Simulation summary

compound; theory; shortest Ca-C distance to the leaving ligand in the reactant [Å]; longest Ca-C distance to the leaving ligand in the reactant [Å]; total Wiberg-Mayer bond order to the leaving ligand; Bader charge on the leaving ligand in the reactant [e]; electronic dissociation energy to unrelaxed fragments [kJ/mol]
gas-phase reaction Ca(MeCp)2 → Ca(MeCp) + MeCp; PBE0-D3(BJ); 2.604; 2.622; 0.37; -0.75; 396